{"formula": "asymmetric 30.0° tilt grain boundary about [0001], (1 -2 1 0)/(1 -1 0 0) in hcp Ru", "xc": "PBEsol + Landauer transport", "remark": "the same calculation in r2SCAN missed its lab check", "RA [fΩ m²]": 0.884, "1 − T̄ for electrons incident from the (1 -2 1 0) grain (T̄ = mean transmission probability) [%]": 56.2, "1 − T̄ for electrons incident from the (1 -1 0 0) grain (T̄ = mean transmission probability) [%]": 55.0, "area-normalised Landauer conductance, G/A [×10¹⁵ S/m²]": 0.6297}
{"formula": "asymmetric Σ3 [1-10] tilt boundary of a (77-8)/(-1-14) bicrystal of bcc Mo", "xc": "r2SCAN + Landauer transport", "remark": "this method missed its lab check; may not be converged", "RA [fΩ m²]": 0.714, "1 − T̄ for electrons incident from the (77-8) grain (T̄ = mean transmission probability) [%]": 46.1, "1 − T̄ for electrons incident from the (-1-14) grain (T̄ = mean transmission probability) [%]": 47.0, "area-normalised Landauer conductance, G/A [×10¹⁵ S/m²]": 0.6523}
{"formula": "the (30-31)[1-210] symmetric tilt grain boundary in hcp Re", "xc": "LAK + Landauer transport", "remark": "the same calculation in r2SCAN missed its lab check; may depend on the cell's size", "RA [fΩ m²]": 1.28, "mean electron reflection probability [%]": 57.0, "area-normalised Landauer conductance, G/A [×10¹⁵ S/m²]": 0.4464}
{"formula": "Σ51 (1 1 10)[1-10] symmetric tilt grain boundary in bcc W", "xc": "r2SCAN + Landauer transport", "remark": "this method missed its lab check", "RA [fΩ m²]": 0.958, "mean electron reflection probability [%]": 45.8, "area-normalised Landauer conductance, G/A [×10¹⁵ S/m²]": 0.4781}
{"formula": "body-centred cubic Mo(110) / melt-quenched MoO3 / body-centred cubic Mo(110) structure with a MoO3 thickness near 7 Å", "case": "minimum-energy sample out of 3 small ones, bottom layer first, close-packed directions ∥", "xc": "PBEsol + Landauer transport", "remark": "the same calculation in r2SCAN missed its lab check on sharp joins of pure metals; a learned potential made the glass; the film has reacted with the leads; its magnetic state is unsure", "RA [fΩ m²]": 5.95, "mean electron reflection probability [%]": 87.7, "area-normalised Landauer conductance, G/A [×10¹⁵ S/m²]": 0.1473}
{"formula": "CsCl-type IrAl(110) / about 10 Å of melt-quenched TiN / CsCl-type IrAl(110) junction", "case": "minimum-energy sample out of 3 small ones, bottom layer first, close-packed directions ∥", "xc": "r2SCAN + Landauer transport", "remark": "this method missed its lab check on sharp joins of pure metals; a learned potential made the glass", "RA [fΩ m²]": 15.7, "mean electron reflection probability [%]": 82.9, "area-normalised Landauer conductance, G/A [×10¹⁵ S/m²]": 0.05268}
{"formula": "bcc W(001) / 4 atomic planes of rock-salt TiN(001) / bcc W(001) junction", "case": "bottom → top, ε_max = 2.9%, close-packed rows ∥", "xc": "r2SCAN + Landauer transport", "remark": "this method missed its lab check on sharp joins of pure metals; an idealized interface; it has moments that may be an artifact", "RA [fΩ m²]": 6.94, "mean electron reflection probability [%]": 86.7, "area-normalised Landauer conductance, G/A [×10¹⁵ S/m²]": 0.1249}
{"formula": "Σ59 (553)[1-10] symmetric tilt grain boundary in fluorite CoSi2", "xc": "PBEsol + Landauer transport", "remark": "the same calculation in r2SCAN missed its lab check on pure metals' clean boundaries; a lower structure may exist", "RA [fΩ m²]": 3.28, "mean electron reflection probability [%]": 73.0, "area-normalised Landauer conductance, G/A [×10¹⁵ S/m²]": 0.2227}